Computed values

CaBe2Ge2-type SrPt₂As₂ | r²SCAN | EFG V_zz (Sr): -0.59 ×10²¹ V/m² | η of the EFG at Sr: 0.00 | magnitude of the Sr quadrupole coupling constant: 4.37 MHz | highest ν_NQR(Sr): 0.728 MHz
triclinic Na₄WO₅ (P1̄) | r²SCAN | elastic tensor component C45: 9.4 GPa | elastic tensor component C46: -0.7 GPa | elastic tensor component C56: -1.6 GPa
tetragonal La₄BiTe₃ (I4/mmm) | r2SCAN+rVV10 | imaginary dielectric function ε_2 (interband only) at 0.5 eV: 5.9 | imaginary dielectric function ε_2 (interband only) at 0.75 eV: 1.9 | imaginary dielectric function ε_2 (interband only) at 1 eV: 1.4 | imaginary dielectric function ε_2 (interband only) at 1.25 eV: 1.8 | imaginary dielectric function ε_2 (interband only) at 1.5 eV: 2.1 | imaginary dielectric function ε_2 (interband only) at 2 eV: 4.9
Cs2AgAcCl6 (Fm-3m) | r2SCAN + SOC | VB spin splitting: 0.00 meV | linear-in-k valence-band spin-splitting parameter: 0.00 eV Å | energy separation of the spin-split conduction bands: 0.00 meV | CB spin-splitting coefficient α: 0.00 eV Å